At the r²SCAN+SOC level, Zr5TiC6 (100) (space group C2/m) (13.8 Å film) (remark: doubtful: it includes the strain energy of another functional's geometry) shows a surface formation energy of 1.62 J/m^2. At the r²SCAN+rVV10+SOC level, BeZn2STe2 (10-10) (space group P63mc) (3.5 Å film) (remark: doubtful: it includes the strain energy of another functional's geometry) shows a surface formation energy of 0.34 J/m^2. At the HSE12s level, HfZrBiSb (11-20) (space group P-3m1) (4.1 Å film) (remark: doubtful: it includes the strain energy of another functional's geometry) shows a surface formation energy of 0.75 J/m^2. At the DFT-PBEsol level, Y5PtAu4 (110) (space group P4/mmm) (10.0 Å film) shows a surface formation energy of 1.10 J/m^2. According to HSE12s, PdAu3In2 (100) (space group C2/m) (12.0 Å film) (remark: doubtful: it includes the strain energy of another functional's geometry) has a surface formation energy of 0.99 J/m^2. At the DFT-PBEsol level, BaIrNiCu (11-20) (space group R3m) (6.3 Å film) shows a surface formation energy of 1.51 J/m^2. At the optB88-vdW level, the (010) surface of Ti2VN3 (space group P21/m) (8.8 Å film) (remark: doubtful: it includes the strain energy of another functional's geometry) shows a surface formation energy of 2.80 J/m^2. At the hybrid DFT (HSE06) level, V8Ir (110) (space group I4/mmm) (12.6 Å film) (remark: doubtful: it includes the strain energy of another functional's geometry) shows a surface formation energy of 3.09 J/m^2.